crystal & space group & system & functional & remark & result \\
\hline
OH-terminated amorphous InGaZnO$_{4}$ (6.9 OH nm⁻²) & - & surface O atom (bonded to H and Ga, and to Hf of the adsorbate; donating an H bond to O; 1.4 Å below the adsorbate-free surface's top heavy atom) beside the adsorbed product of the step O-Hf(NMe2)3* + H2O → O-Hf(NMe2)2(OH)* + HNMe2 (earlier: Hf(NMe2)4 binds at O-H and loses NMe2 as HNMe2), coverage 0.86 per nm² & r2SCAN ΔSCF on r2SCAN+rVV10 geometries & its lab check passed, but had no case like this; one small patch, and a learned potential made the glass; the surface is metastable, as it has a lower form; the product may have lower forms & core-level O 1s binding energy (from the vacuum level of the adsorbate-free surface, calibrated to one measured line) 536.05 eV; core-level O 1s binding-energy shift (relative to the substrate's own line) 1.50 eV; initial-state part of the O 1s shift (relative to the substrate's own line) 0.42 eV; final-state (screening) part of the O 1s shift (relative to the substrate's own line) 1.08 eV \\
α-cristobalite SiO$_{2}$(101) surface with 4.9 single silanol groups per nm² & - & band of the symmetric Ru-C stretch of C bonded to O and Ru (mixed with the skeletal bend at CH bonded to two C and Ru; skeletal bend at C bonded to O and Ru; one mode per cell) at the reacting site after the step Ru(chd)(CO)3 → Ru(chd)(CO)2* + CO (chd = 1,3-cyclohexadiene), 1.6 nm² cell & rev-vdW-DF2 & such values missed their lab check in r2SCAN+rVV10; the product may have lower forms & harmonic wavenumber 508 cm-1 \\
H-terminated Si(100)-(2×1), one H per dimer atom & - & etch step Cl2(g) → Cl (held as an anion, near the surface but with no covalent bond to it) + Cl (on its neighbour Si), with the surface's Si-Si parted (the first reaction of Cl2 near the Si-Si back bond of (*Si)2(*SiH)SiCl), 1.18 nm² cell & r2SCAN+rVV10 & a structure isn't fully relaxed & Cl-Cl distance at the transition state (a bond that the reaction breaks) 2.78 Å; lower bound on the transition state's imaginary frequency 52 cm-1 \\
β-silicon carbide & - & ($\mathrm{O_{C}}$–$\mathrm{H_{i}}$) defect complex, 3C polytype, charge +1, C2v symmetry, local vibrational mode: the 2nd highest of 3 & r2SCAN & - & isotope shift of the harmonic wavenumber (¹⁸O in place of ¹⁶O at the defect's O) -4.8 cm-1 \\
c-boron nitride & - & vanadium dopant on a B site, charge -1, spin 3/2, about C3v symmetry, nucleus: V with 4 N at 1.85 to 1.86 Å, part of the defect and with the most spin & PBEsol on HSE06 geometries & transition-metal guests' couplings missed their lab check; the orbital term is left out, and may be large & axial ⁵¹V hyperfine coupling b (A∥ = a + 2b) 11.0 MHz \\
second transition state in the aqueous cleavage of the Si-C bond of Si(CH3)(OH)2-CH3 (a cluster model of a low-k organosilicate) by F⁻ & - & 3 further explicit waters, etchant at 1 mol/L, associative path; at this point: Si-C breaks and H transfer & ωB97M-V/SMD//B3LYP-D4 & - & Si-C Wiberg bond order (bond to the leaving group) 0.21; intrinsic atomic orbital charge on the central Si 1.82 e; intrinsic atomic orbital charge on the leaving C -1.00 e \\
Si–O bond breaking by OH⁻ in aqueous solution for Si(C$_{6}$H$_{5}$)(OH)$_{2}$–OSiH$_{3}$, a cluster model of a low-k dielectric film or silane monolayer & - & 3 further explicit waters, etchant at 1 mol/L, associative path & ωB97M-V/SMD//B3LYP-D4 & this method missed its lab check & Gibbs energy of the reactant complex relative to the separated reactants (25 °C) -12.1 kJ/mol; Gibbs energy of the first transition state relative to the separated reactants (Si-O forms, 25 °C) 31.0 kJ/mol; Gibbs energy of the intermediate relative to the separated reactants (adduct, 25 °C) 8.0 kJ/mol; Gibbs energy of the second transition state relative to the separated reactants (Si-O breaks, 25 °C) 28.8 kJ/mol; Gibbs energy of the product complex relative to the separated reactants (25 °C) -13.4 kJ/mol \\
OH⁻ attack on a GeH$_{2}$(SiH$_{3}$)-SiH$_{3}$ cluster representing SiGe with Ge–Si bond rupture in aqueous medium & - & 4 further explicit waters, etchant at 1 mol/L, an alternative to the lowest path found, associative path & ωB97M-V/SMD//B3LYP-D4 & this method missed its lab check; ωB97M-V's barriers for Ge and SiGe are far above those from measured etch rates & Gibbs energy barrier at 25 °C (largest rise from the reactants or any minimum reached first) 120.0 kJ/mol \\
reactant complex of the gas-phase insertion Ni(tmeda)Cl2 + SiF2 → Ni(SiClF2)(tmeda)Cl & - & triplet; tmeda: tetramethylethylenediamine & PW6B95-D3(BJ)//ωB97X-D3(BJ) & not checked against measurements & enthalpy at 298 K relative to the separated reactants -94.4 kJ/mol \\
alpha-alumina & R$\bar{3}$c & $\mathrm{Tc_{Al}}$, charge +1, spin 3/2, about C3 symmetry, nucleus: Al with 6 O at 1.84 to 1.99 Å, 3.56 Å from the atom with the most spin, mean of 3 alike & HSE06 & - & quadrupole coupling eQVzz/h of ²⁷Al 2.73 MHz; field-gradient asymmetry η 0.49; net spin on the atom (in its Voronoi cell) 0.004 electrons; net s spin on the atom (in its PAW sphere) 0.001 electrons; net p spin on the atom (in its PAW sphere) 0.002 electrons; net d spin on the atom (in its PAW sphere) 0.001 electrons \\
wurtzite aluminum nitride & P6$_{3}$mc & $\mathrm{Sr_{Al}}$, net spin 2 μB at charge +1 and 1 μB at charge 0 & DD-r2SCAN & such values missed their lab check & emission width at 0 K (electron capture at charge +1) 0.49 eV \\
SiH$_{2}$I adsorbed on a silicon-terminated NbSi$_{2}$(10$\bar{1}$2) slab precovered with 16.9 niobium atoms per nm² & - & 1.53 nm² cell & rev-vdW-DF2 & an adsorbed state may be short-lived; the layer has a lower arrangement that the search missed; the layer is metastable & net Bader charge on the adsorbate -0.91 e; work function change on adsorption 0.50 eV; highest harmonic wavenumber of the adsorbate 1406 cm-1 \\